Computed values

When a Zn atom (bonded to 4 O and 1 H; to 4 O without the defect; 1.73 Å from the defect) at interstitial H (charge -1; as H on metal; nearest metals Zn at 1.6 Å, Zn at 1.7 Å, Ga at 2.7 Å, Zn at 3.1 Å and In at 3.1 Å) in underdense amorphous InGaZnO₄ of density 5.24 g/cm³ is calculated with r2SCAN (remark: not checked against measurements; a learned potential made the glass; usually not the lowest form at this charge; without the cell's charged background, about 0.2 eV higher per unit of positive charge; with the core hole its sign may differ), the Zn 1s binding energy shift in the initial-state approximation, relative to the Zn mean in the pristine film is -0.08 eV and the initial-state Zn 1s core-level shift (CLS) from the same atom's binding energy in the pristine structure is -0.01 eV.